hexagonal BrCaHO in P6$_{3}$mc, No. 186 | HSE12 | calculated band gap 6.18 eV
cubic AuSbSn in P$\bar{4}$3m, No. 215 | HSE | calculated band gap 0.00 eV
monoclinic ordered CuInTe$_{1.5}$S$_{0.5}$ in C2, No. 5, +2.4% [001] uniaxial strain | GGA-PBEsol (remark: doubtful: the gap is so narrow that the bands may be crossed or inverted) | calculated band gap 0.10 eV
hexagonal C$_{2}$GaW$_{3}$ in P6$_{3}$/mmc, No. 194, -2.4% biaxial strain parallel to (0001) | HSE | calculated band gap 0.00 eV
monoclinic CaCdNb$_{4}$O$_{12}$ in C2/m, No. 12, -1% [010] uniaxial strain | HSE | calculated band gap 4.86 eV
triclinic Al$_{2}$Au$_{3}$GaZn$_{3}$Zr$_{3}$ in P$\bar{1}$, No. 2, cell parameters taken from Ti$_{3}$Au$_{3}$Zn$_{3}$Al$_{2}$Ga | HSE | calculated band gap 0.00 eV
Cu2SiSe3 in Cc | HSE | calculated band gap 1.37 eV
tetragonal Mo$_{5}$Ti$_{3}$ in P4/mmm, No. 123, +2.4% biaxial strain parallel to (110) | HSE | calculated band gap 0.00 eV
rhombohedral MoNbSe$_{4}$ in R3m, No. 160, at p = 8 GPa | r²SCAN+D3(BJ) | calculated band gap 0.00 eV
Cu2InBS4 in #82 | TASK | calculated band gap 2.06 eV
monoclinic Fe$_{2}$Ni$_{5}$Pt$_{2}$ in C2/m, No. 12 | PBEsol+DMFT | calculated band gap 0.00 eV
hexagonal CoP$_{2}$W in P6$_{3}$/mmc, No. 194 | r²SCAN | calculated band gap 0.00 eV
hexagonal Al$_{3}$Hf$_{2}$Ru in P6$_{3}$/mmc, No. 194 | rMS-RPBEl | calculated band gap 0.00 eV
monoclinic C$_{28}$H$_{20}$N$_{2}$O$_{4}$ in C2/c, No. 15, at p = 1.5 GPa | rVV10 | calculated band gap 0.94 eV
hexagonal FHOSr in P6$_{3}$mc, No. 186 | r²SCAN | calculated band gap 5.33 eV
tetragonal CdCu$_{2}$Y$_{2}$ in P4/mbm, No. 127, cell parameters taken from MgY$_{2}$Cu$_{2}$ | HSE03 | calculated band gap 0.00 eV